We ran r²SCAN on B substituting for Si at the coincidence NiSi2–α-quartz interface (Si-terminated NiSi2(111), O-terminated SiO2(0001)) (one solute atom per 0.88 nm², matched at 7:4 surface cells, rotated by 19.1°, SiO2 strained by 2.4% and 2.4%) (remark: not checked against measurements; an idealized interface, with no sites tried inside the SiO2; the partner has distorted; the conductor would break within itself first; the bare oxygen-rich face may have a lower form) and found that its free-surface segregation energy from a substitutional site in bulk NiSi2 (negative if bound) (solute on the NiSi2 fracture surface) is -0.92 eV.

When As in place of Si at the coincident-lattice interface between the Si-terminated (111) face of NiSi2 and the N-terminated (111) face of TiN (one solute atom per 0.88 nm², matched at 7:12 surface cells, rotated by 10.9°, TiN strained by -2.8% and -2.8%) is calculated with r²SCAN (remark: not checked against measurements; an idealized interface, with no sites tried inside the TiN; the conductor would break within itself first; the fracture surfaces are metastable), the free-surface segregation energy from a substitutional site in bulk NiSi2 (negative if bound) (solute on the NiSi2 fracture surface) is -1.95 eV.